Calculated properties

| formula | case | method | remark | result |
|---|---|---|---|---|
| a-HfO2 functionalized with OH at 6.7 groups/nm² | C atom (in C7H12HfNO; bonded to 3 H and N; one of 2 alike) of the adsorbed product of the step O-Hf(C5H5)(NMe2)2* + H2O → O-Hf(C5H5)(NMe2)(OH)* + HNMe2 (earlier: HfCp(NMe2)3 binds at O-H and loses NMe2 as HNMe2), θ = 0.84 nm⁻² | r2SCAN on r2SCAN+rVV10 geometries | one small patch, and a learned potential made the glass; the product may have lower forms | ground-state QTAIM charge of C 0.39 e; Q_Bader of C (final state, incl. core-hole charge) -0.73 e; adsorbate's uptake of Bader electrons in response to core ionisation (overstates the charge transfer) 0.13; max–min spread in initial-state C 1s chemical shifts among like atoms 0.14 eV |
| chlorinated α-phase Al2O3(0001) bearing 5.1 terminal chlorine (Cl) and 5.1 bridging OH groups per nm² | C atom (in C4H13N2Si; bonded to 3 H and N; C-N 1.45 Å; one of 2 alike) of the adsorbed product of the step O-H* + SiH(NMe2)3 → O-SiH(NMe2)2* + HNMe2, θ = 0.73 nm⁻² | r2SCAN on r2SCAN+rVV10 geometries | the product may have lower forms | ground-state QTAIM charge of C 0.37 e; Q_Bader of C (final state, incl. core-hole charge) -0.76 e; adsorbate's uptake of Bader electrons in response to core ionisation (overstates the charge transfer) 0.12; max–min spread in initial-state C 1s chemical shifts among like atoms 0.08 eV |
| dehydrated a-SiO2 surface carrying free OH groups (1.4 per nm²) alongside strained, exposed Si atoms | C atom (bonded to H, 2 C and Mg; C-C 1.37 to 1.48 Å, C-Mg 2.34 Å) of intact adsorbed MgCp2, θ = 0.69 nm⁻² | r2SCAN on r2SCAN+rVV10 geometries | one small patch, and a learned potential made the glass; the surface is metastable, as it has a lower form; partly dissociated, with a bond stretched by over 18%; at best metastable, as a reacted form is lower; less sure, as electrons probably drifted into a level that the hole pulls down | Q_Bader of C (final state, incl. core-hole charge) -1.32 e; adsorbate's uptake of Bader electrons in response to core ionisation (overstates the charge transfer) 0.12 |